- sodium oxide Na$_2$O (Pnma), +2% axial strain in the [100] direction: DFT-PBE E$_{strain}$ 1.265 meV atom⁻¹, longitudinal stress in uniaxial tension (+) or compression (−) 1.498 GPa
- ScSbGe$_2$Te$_2$ (P4mm), under biaxial strain of -0.5% in the (001) plane: DFT-PBEsol cell volume per atom 23.0 A^3/atom
- indium nitride InN: DFT-PBE crystallographic density D$_x$ 6.646 g/cc, mean nearest-neighbor separation 2.184 Å, unit cell dimension a 3.583 Å, c-axis length 5.791 Å, average nearest-neighbor distance at the 4-coordinate N site 2.187 Å; vs measured: density = 6.78 g/cm³ (wurtzite), a = 3.545, c = 5.703 Å (wurtzite, 298 K)
- scandium thallium sulfide ScTlS$_2$ (P6$_3$/mmc), under biaxial strain of +1.2% in the (10-10) plane: TPSS hole conductivity effective mass (directional harmonic mean) 0.346 m_e, E$_{strain}$ 1.936 meV atom⁻¹, ⟨σ$_∥$⟩ (tension positive) 1.292 GPa
- wurtzite CdO: HSE03 calculated bandgap 0.90 eV; vs measured: CdO (Fm-3m): optical gap = 2.5 eV
- strontium titanium manganese oxide Sr$_2$TiMnO$_6$ (P4/mmm): MACE-MPA-0 (machine-learned potential) (remark: not the ground state) cell volume per atom 12.0 A^3/atom
- gallium yttrium phosphide GaYP$_2$ (P3m1): PET-MAD-S 1.6+D3(BJ) (machine-learned potential) C11 81.72 GPa, C12 41.13 GPa, C13 48.66 GPa, C33 124.7 GPa, C44 -32.13 GPa
- Sn$_3$Si$_2$GeO$_{12}$ (P2), at 10 GPa: DFT-PBE cell volume per atom 12.0 A^3/atom
- Pt$_5$RuGe$_2$Si (Pm): MACE-MPA-0 (machine-learned potential) shear modulus (VRH average) 35.48 GPa, Hill-averaged Young's modulus 99.62 GPa, Poisson's ratio (Voigt–Reuss–Hill average) 0.404, longitudinal wave speed c$_L$ in a polycrystal 3.814 km s⁻¹, polycrystalline transverse sound velocity 1.531 km s⁻¹, Debye temperature (elastic) 208.3 K
- GeInSbSe$_4$, two-dimensional crystal: DFT (LDA) (remark: doubtful) electron affinity (EA) 5.39 eV
- zirconium vanadium nitride Zr$_2$VN (P6$_3$/mmc), with the lattice vectors of Zr$_2$AlN: RPBE DOS within ~0.2 eV of E$_F$ 0.848 states/eV per atom, spin polarization P close to the Fermi level 24.34 %, maximum local spin moment 1.669 Bohr magnetons
- MnP-type FeAs (Pnma): LAK maximum local spin moment 1.924 Bohr magnetons; vs measured: ordered moment = 0.5 μB (MnP type, for Fe, double-helical spin order)